- alpha-Bi2Te3: r²SCAN+rVV10 DOS-weighted average of E − E_VBM over occupied Te 5p states -2.27 eV
- Rb2NpI2Cl4 (space group I4/mmm): r²SCAN+U DOS-weighted average of E − E_VBM over occupied I 5p states -0.62 eV, 3p orbital population per Cl atom (occupied states) 5.4, DOS-weighted average of E − E_VBM over occupied Cl 3p states -1.86 eV
- Rb2LiPuI5 (space group Cmc21): r²SCAN+U DOS-weighted average of E − E_VBM over occupied I 5p states -4.01 eV
- YCuZnAs2 (space group P3m1): r2SCAN DOS-weighted average of E − E_VBM over occupied As 4s states -11.95 eV, 4p orbital population per As atom (occupied states) 4.3, DOS-weighted average of E − E_VBM over occupied As 4p states -3.74 eV
- Tl2CaMnCl6 (space group R-3): r²SCAN+U+rVV10 DOS-weighted average of E − E_VBM over occupied Cl 3p states -1.85 eV
- In4IBr3 (space group Cmmm): r²SCAN+rVV10 DOS-weighted average of E − E_VBM over occupied Br 4p states -3.40 eV
- CsDyMnCl6 (space group P312): r²SCAN+U+rVV10 DOS-weighted average of E − E_VBM over occupied Cl 3p states -2.00 eV
- CsCeZn2Br8 (space group R-3): r²SCAN+U DOS-weighted average of E − E_VBM over occupied Zn 3d states -6.05 eV, 4p orbital population per Br atom (occupied states) 5.5, DOS-weighted average of E − E_VBM over occupied Br 4p states -1.92 eV